CdGe2I6 (C2/m)
functional: r2SCAN+rVV10
ρ_calc: 5.256 g/cm3
mean nearest-neighbour distance: 2.989 Å
lattice parameter a: 18.45 Å
unit-cell edge length b: 4.232 Å
cell parameter along the c axis: 8.484 Å
cell angle beta (conventional cell): 103.6 deg

intermetallic HfAu₃ (I4/mmm)
functional: DFT (PBEsol)
remark: without LO-TO splitting
highest phonon wavenumber at q = 0 (without LO–TO splitting): 146 cm-1

Cs₂HfSe₃ (cesium hafnium selenide) (Cmcm)
functional: DFT (PBEsol)
ΔE_f: -1.4 eV atom⁻¹

GaAl₃N₃Bi (P3m1)
functional: r2SCAN+rVV10
ΔE_f: -1.0 eV atom⁻¹

pyrite palladium diselenide, under biaxial strain of +0.75% in the (001) plane
functional: DFT (PBEsol)
remark: doubtful: the k-mesh, or the interpolation on it, may be too coarse
shortest center-to-vertex distance in the Se coordination polyhedron: 2.449 Å

InMnGaF₆ (indium manganese gallium fluoride) (P312), under biaxial strain of +3% in the (0001) plane, other dimensions fixed
functional: hybrid DFT (HSE06)
remark: doubtful: two programs disagree under PBEsol
calculated E_g: 4.7 eV

intermetallic Cu₃In₄ (Cmmm)
functional: WC
calculated E_g: 0.0 eV

La₂GaSn₂Ge (lanthanum gallium tin germanide) (P6̄m2)
functional: DFT (PBEsol)
remark: without LO-TO splitting
highest phonon wavenumber at q = 0 (without LO–TO splitting): 198 cm-1

ZnIn₄P₄S (R3m)
functional: hybrid DFT (HSE06)
calculated E_g (direct): 1.358 eV

intermetallic Pt₅Al₃ (Cmmm)
functional: DFT (r2SCAN)
mean atomic volume: 15 Å³ per atom

SnSi₃C₂Ge₂ (Pmm2)
functional: DFT (PBEsol)
mean atomic volume: 16 Å³ per atom

ordered Hg₀.₅Zn₀.₅Te (P4̄m2), under biaxial strain of +1.5% in the (001) plane
functional: DFT (r2SCAN)
perpendicular strain ε_⊥ along the (001) normal: -1.876 %

Cd₂Zn₂S₃Te (R3m)
functional: B3PW91
calculated E_g: 0.9 eV

Hf₂VTiN₄ (hafnium vanadium titanium nitride) (Pmm2)
functional: PBEsol+DMFT
largest long-lived d-shell local moment in the paramagnetic state: 1.803 μ_B
maximum short-time (τ = 0) d-shell moment: 2.353 μ_B

SrGeN₂ (I4̄2d)
functional: DFT (r2SCAN)
elastic stiffness coefficient c13: 86.58 GPa
elastic stiffness coefficient c33: 121.6 GPa
elastic stiffness coefficient c44: 78.82 GPa
ν (Hill average): 0.280
polycrystalline longitudinal sound velocity: 6.124 km s⁻¹
transverse acoustic velocity v_T in polycrystalline form: 3.385 km s⁻¹

Ga₅AlPAs₅ (P3m1)
functional: HLE17
calculated E_g (direct): 0.949 eV